First-principles data

compound  space group  case  method  DOS within ~0.4 eV of E<sub>F</sub> [states/eV per atom]
Zr<sub>3</sub>MoC<sub>4</sub> (zirconium molybdenum carbide)  R-3m  -  r²SCAN  0.239
Li<sub>2</sub>LuIn intermetallic  Fm-3m  V<sub>Lu</sub> (q = 0), supercell of 32 atoms  revPBE  0.327
Li<sub>6</sub>AgZn intermetallic  R-3m  -  PBEsol  0.417
Mg2ZnSi2GeP6  Cm  -  r²SCAN  0.192